According to DFT (PBEsol), B1 LiF has a ρ<sub>calc</sub> of 2.679 g/cc, an average nearest-neighbor distance of 2.003 Å, a lattice parameter a of 4.006 Å and an average distance from the F site to its 6 nearest neighbors of 2.003 Å. Experimentally, it has a density of 2.632 g/cm³ and a = 4.027 Å (single crystal, from 2d spacing of (200) planes).
At the DFT (PBEsol) level, In2NP (space group R3m) shows a ρ<sub>calc</sub> of 5.657 g/cc, an average nearest-neighbor distance of 2.267 Å, a lattice parameter a of 3.819 Å, a lattice constant c of 19.15 Å and a mean distance between the In site and its first-shell neighbors of 2.252 Å.
According to DFT (PBEsol), antiperovskite Ca3PbO (space group Pm-3m) has a ρ<sub>calc</sub> of 5.147 g/cc, an average nearest-neighbor distance of 2.600 Å, a lattice parameter a of 4.803 Å and an average distance from the Ca site to its 2 nearest neighbors of 2.402 Å. Measurements on it find a = 4.847 Å (antiperovskite).
According to DFT (PBEsol), cubic potassium sodium sulfide K<sub>7</sub>NaS<sub>4</sub> (space group P-43m) has a ρ<sub>calc</sub> of 1.850 g/cc, an average nearest-neighbor distance of 3.114 Å, a lattice parameter a of 7.252 Å, an average nearest-neighbor distance around Na (CN = 4) of 3.059 Å and an average nearest-neighbor distance around K (CN = 4) of 3.153 Å.